Computed values

crystal; case; theory; remark; formation energy referenced to gas-phase H₂ [eV]; adsorption energy difference from the bare surface (positive if weaker) [eV]
H adatom on Si-terminated tetragonal WSi₂(112) at an initial O coverage of 12.1 nm⁻²; 1.24 nm² cell; r²SCAN+rVV10//rev-vdW-DF2; "the same calculation in rev-vdW-DF2 missed its lab check on clean surfaces; the surface itself rearranges; the layer rearranges into a higher form than its reference, and a lower one may exist; may include a further rebuilding of the surface"; -0.33; 0.35